a-SiO2 with a surface OH coverage of 4.1 per nm², reaction O-H* + MoO2Cl2 → O-MoO2Cl* + HCl at a full inhibitor layer of butyl(dimethylamino)dimethylsilane (bound by SiMe2(nBu)(NMe2) + H* → SiC6H15* + C2H7N; 2.1 per nm²), slab cell with a surface area of 1.45 nm² by ωB97M-V//r2SCAN+rVV10 (remark: not checked against measurements; one patch of a glass that a learned potential made; the slab has a lower form) => transition-state energy (relative to the separated reactants) 0.47 eV, activation barrier (from the adsorbed state) 1.03 eV, reaction energy (from the separated reactants to the adsorbed products) 0.06 eV, reaction energy (from the separated reactants to the separated products) 0.02 eV
bare TiN(100), reaction Mo(PhEt)2 → Mo(PhEt)* + PhEt* (Mo(PhEt)2 = bis(ethylbenzene)molybdenum) at a full inhibitor layer of acetic acid (bound by AcOH → C2H3O2* + ½ H2; 5.6 per nm²), 1.78 nm² cell by optB88-vdW//r2SCAN+rVV10 (remark: not checked against measurements; from a constrained structure, not a true saddle; its electronic state is in doubt) => transition-state energy (relative to the separated reactants) 6.16 eV, activation barrier (from the adsorbed state) 6.90 eV, shift of the transition-state energy by the inhibitor (inhibited less uninhibited surface, each at its best site) 6.33 eV
bare copper(111), reaction HfCp(NMe2)3 → C11H22HfN3* + H* (by C-H scission; HfCp(NMe2)3 = (cyclopentadienyl)tris(dimethylamido)hafnium) at a full inhibitor layer of methanesulfonic acid (bound by MeSO3H → CH3SO3* + ½ H2; 5.4 per nm²), slab cell with a surface area of 1.48 nm² by rev-vdW-DF2//r2SCAN+rVV10 (remark: not checked against measurements; a spectator ligand has slipped on or left its metal; an unconfirmed saddle; the inhibitors move aside, over an unknown barrier; the reference layer relaxed to a lower form) => transition-state energy (relative to the separated reactants) 1.37 eV, activation barrier (from the adsorbed state) 2.00 eV, shift of the transition-state energy by the inhibitor (inhibited less uninhibited surface, each at its best site) 1.71 eV
glassy HfAl2O5, reaction Al-O + H2O → Al-OH + H-O of one molecule with one Al-O bond, arithmetic mean across 2 typical bonds by r2SCAN+rVV10 (remark: barely checked against measurements; a learned potential made the glass; probably about 0.2 eV too low, to judge by coupled cluster on molecules; the search is unsure in glasses with a metal; many such bonds gave no path; the molecule may have easier ways to react; at some sites the attacked bond doesn't fully break; at some sites a higher saddle may lie on the way; at some sites it includes a lasting rearrangement of the glass) => transition-state energy (relative to the free gas and the empty glass) 1.26 eV
NH2/NH-terminated amorphous Si3N4 (4.3 NH2/nm², 4.3 NH/nm²), reaction Mo(PhEt)2 → Mo(PhEt)* + PhEt (Mo(PhEt)2 = bis(ethylbenzene)molybdenum) at a full inhibitor layer of butanal (bound by butanal → C4H8O*; 0.9 per nm²), slab cell with a surface area of 1.16 nm² by r2SCAN+rVV10 (remark: not checked against measurements; from a constrained structure, not a true saddle; its edge-sharing tetrahedra may be unusually reactive; one patch of a glass that a learned potential made; the slab has a lower form) => transition-state energy (relative to the separated reactants) 0.37 eV, shift of the transition-state energy by the inhibitor (inhibited less uninhibited surface, each at its best site) -0.43 eV
amorphous Si:H at 10 at.% H concentration (cell composition H12Si108), reaction Si-Si + NH3 → Si-NH2 + H-Si of one molecule with one Si-Si bond, one Si–Si bond (2.49 Å) chosen for a low-lying TS, with 4 Si around the attacked atom and 4 Si around the leaving atom, whose other bonds lie at 82°, 111° and 132° to it by rev-vdW-DF2 on r2SCAN+rVV10 geometries (remark: barely checked against measurements; a learned potential made the glass; some cells of the glass have a lower form; probably about 0.2 eV too low, to judge by coupled cluster on molecules; the highest of 2 saddles) => transition-state energy (relative to the free gas and the empty glass) 0.63 eV
bare molybdenum(110), reaction [C4H9S]* + Mo(cht)(CO)3 → [C4H9S]Mo(cht)(CO)2* + CO (Mo(cht)(CO)3 = tricarbonyl(cycloheptatriene)molybdenum) at a full inhibitor layer of butanethiol (bound by BuSH → C4H9S* + ½ H2; 5.9 per nm²), less one molecule per cell,, slab cell with a surface area of 1.54 nm² by r2SCAN+rVV10 (remark: not checked against measurements; a structure isn't fully relaxed; from a constrained structure, not a true saddle) => transition-state energy (relative to the separated reactants) 4.02 eV, activation barrier (from the adsorbed state) 4.66 eV
bare Ru(0001), reaction [C4H9S]* + Ru(dmpd)2 → dmpd* + [C4H9S]Ru(dmpd) (Ru(dmpd)2 = bis(2,4-dimethylpentadienyl)ruthenium) at a full inhibitor layer of butanethiol (bound by BuSH → C4H9S* + ½ H2; 5.7 per nm²), 1.57 nm² cell by rev-vdW-DF2//r2SCAN+rVV10 (remark: not checked against measurements; a surface atom is drawn up, over an unknown barrier; an inhibitor lifts off the surface, over an unknown barrier; from a constrained structure, not a true saddle) => transition-state energy (relative to the separated reactants) 7.42 eV, activation barrier (from the adsorbed state) 7.90 eV
bare tungsten(110), reaction HfCl4 → HfCl3* + Cl* at a full inhibitor layer of acetylacetone (enol) (bound by Hacac → C5H7O2* + ½ H2; 2.7 per nm²), less one molecule per cell,, slab cell with a surface area of 1.48 nm² by r2SCAN+rVV10 (remark: not checked against measurements) => transition-state energy (relative to the separated reactants) -2.88 eV, activation barrier (from the adsorbed state) 0.11 eV, shift of the transition-state energy by the inhibitor (inhibited less uninhibited surface, each at its best site) 0.14 eV, reaction energy (from the separated reactants to the adsorbed products) -2.96 eV
hydroxylated (-111) surface of monoclinic ZrO2, with 4.5 bridging OH groups per nm², reaction [C2H3O2]* + MoO2Cl2 → Cl* + [C2H3O2]MoO2Cl* at a full inhibitor layer of acetic acid (bound by AcOH + OH* → C2H3O2* + H2O; 4.5 per nm²), less one molecule per cell,, slab cell with a surface area of 1.33 nm² by HSE06-D3(BJ)//r2SCAN+rVV10 (remark: not checked against measurements; from a constrained structure, not a true saddle; the constraint may raise the top) => transition-state energy (relative to the separated reactants) -0.42 eV, activation barrier (from the adsorbed state) 1.72 eV
a-HfO2 with a surface OH coverage of 6.7 per nm², reaction Hf(NMe2)4 → HfC8H24N4(H)* (in which the surface's O-H bond parts, with what it took from the surface in brackets; Hf(NMe2)4 = tetrakis(dimethylamido)hafnium) at a full inhibitor layer of ethanol (bound by EtOH + OH* → C2H5O* + H2O; 5.9 per nm²), less one molecule per cell,, slab cell with a surface area of 1.19 nm² by optB88-vdW//r2SCAN+rVV10 (remark: not checked against measurements; one patch of a glass that a learned potential made) => transition-state energy (relative to the separated reactants) -0.40 eV, activation barrier (from the adsorbed state) 0.70 eV, shift of the transition-state energy by the inhibitor (inhibited less uninhibited surface, each at its best site) 1.88 eV
glassy TiSi2O6, reaction Ti-O + H2O → Ti-OH + H-O of one molecule with one Ti-O bond, one representative site: d(Ti–O) = 1.79 Å, ∠Ti–O–Si = 165°, attacked Ti neighbors 4 O, leaving O neighbors 1 Si + 1 Ti by r2SCAN on r2SCAN+rVV10 geometries (remark: barely checked against measurements; a learned potential made the glass; other bonds change too; probably about 0.2 eV too low, to judge by coupled cluster on molecules; the search is unsure in glasses with a metal; the attacked bond doesn't fully break; counted from a lower form of the glass) => transition-state energy (relative to the free gas and the empty glass) 0.60 eV
amorphous Al2O3 with 7.2 OH per nm², reaction MoCl5 → MoCl4* + Cl* at a full inhibitor layer of acetic acid (bound by AcOH + OH* → C2H3O2* + H2O; 5.4 per nm²), 1.11 nm² cell by optB88-vdW//r2SCAN+rVV10 (remark: not checked against measurements; from a constrained structure, not a true saddle; one patch of a glass that a learned potential made; the reference layer relaxed to a lower form; the slab has a lower form) => transition-state energy (relative to the separated reactants) 2.64 eV, activation barrier (from the adsorbed state) 3.88 eV, shift of the transition-state energy by the inhibitor (inhibited less uninhibited surface, each at its best site) 4.22 eV
bare platinum(111), reaction MoCl5 → MoCl5* (between the inhibitors) at a full inhibitor layer of trimethoxy(propyl)silane (bound by Si(nPr)(OMe)3 → SiC6H15O3* + ½ H2; 1.8 per nm²), slab cell with a surface area of 1.67 nm² by rev-vdW-DF2//r2SCAN+rVV10 (remark: not checked against measurements; the inhibitors move aside, over an unknown barrier; the top may be a constrained point on the way into the layer) => transition-state energy (relative to the separated reactants) -0.73 eV
OH-terminated wurtzite ZnO(0001) with a bridging hydroxyl density of 5.6 nm⁻², reaction MoO2Cl2 → MoO2Cl* + Cl*, slab cell with a surface area of 1.08 nm² by rev-vdW-DF2//r2SCAN+rVV10 (remark: r2SCAN+rVV10 missed its lab check on barriers; a higher saddle may lie on the way; a lower path may exist; other bonds change too; the polar slab has an unscreened field) => transition-state energy (relative to the separated reactants) -2.95 eV
amorphous silicon oxycarbide with 9% C and no H (modelled as Si42C10O64), reaction Si-O + HCl → Si-Cl + H-O of one molecule with one Si-O bond, at one 1.63 Å bond picked as typical, with the attacked Si bonded to 4 O, and the leaving O to 2 Si at an angle of 134° to the bond by r2SCAN+rVV10 (remark: barely checked against measurements; the glass is a bond-switching model; probably about 0.2 eV too low, to judge by coupled cluster on molecules; the attacked bond doesn't fully break) => transition-state energy (relative to the free gas and the empty glass) 1.62 eV, activation barrier (from the molecule's lowest state beside the bond) 0.70 eV